{"formula": "dissociation of adsorbed CH3CH2OH into adsorbed CH2CH2OH and H on Cl-precovered Ir(111) (7.8 Cl atoms per nm²)", "case": "surface cell area 1.03 nm²", "xc": "optB88-vdW//rev-vdW-DF2", "remark": "the same calculation in rev-vdW-DF2 missed its lab check on clean surfaces' barriers; the barrier may be too high, as the path starts above the reactants' lowest state; the search may have missed a lower arrangement of the layer", "apparent activation energy relative to the gas-phase reactant [eV]": 0.69, "transition-state energy relative to that on the clean surface, both referenced to the gas phase [eV]": 0.77}
{"formula": "MoH2Cp2* → MoH2(Cp)* + (Cp)* on Mo(321) precovered with 10.8 O per nm²", "case": "surface cell area 1.67 nm²", "xc": "optB88-vdW//rev-vdW-DF2", "remark": "the same calculation in rev-vdW-DF2 missed its lab check on clean surfaces' barriers; the saddle has no imaginary mode on a rigid slab", "apparent activation energy relative to the gas-phase reactant [eV]": -2.00, "transition-state energy relative to that on the clean surface, both referenced to the gas phase [eV]": 2.34}
{"formula": "reaction HI* → H* + I* on Rh(111) precovered with 1.3 hfac per nm²", "case": "1.57 nm² cell, hfac: hexafluoroacetylacetonate", "xc": "r2SCAN+rVV10//rev-vdW-DF2", "remark": "the same calculation in rev-vdW-DF2 missed its lab check on clean surfaces' barriers; any barrier to entering the layer is left out; the saddle is mainly another motion than the bond's breaking; the slab's lower magnetic state isn't used", "apparent activation energy relative to the gas-phase reactant [eV]": -1.12}
{"formula": "reaction Ru(EtCp)2* → Ru(cyclo[C(CH2CH3)CCHCHCH])(EtCp)* + H* on Ru(10-15) precovered with 5.9 CO per nm²", "case": "surface cell area 1.69 nm²", "xc": "RPBE//rev-vdW-DF2", "remark": "the barrier may be too low, as DFT didn't follow the whole path; any barrier to entering the layer is left out", "apparent activation energy relative to the gas-phase reactant [eV]": 0.98}